- gaseous GaH(OH2), name: aquahydridogallium: G0W0@ωB97X-D3(BJ)//ωB97X-D3(BJ) (remark: not checked against measurements) IE of occupied level 2, numbered from the top with degenerate levels merged 12.1 eV, IE of occupied level 3, numbered from the top with degenerate levels merged 14.0 eV, IE of occupied level 4, numbered from the top with degenerate levels merged 16.1 eV, IE of occupied level 5, numbered from the top with degenerate levels merged 20.0 eV, IE of occupied level 6, numbered from the top with degenerate levels merged 25.4 eV, IE of occupied level 7, numbered from the top with degenerate levels merged 33.5 eV
- gas-phase dissociative electron attachment e⁻ + Pt(CO)3(PMe3) → Pt(CO)3⁻ + PMe3: ωB97M-V//ωB97X-D3(BJ) (remark: not checked against measurements) thermodynamic threshold (T = 0 K) 0.08 eV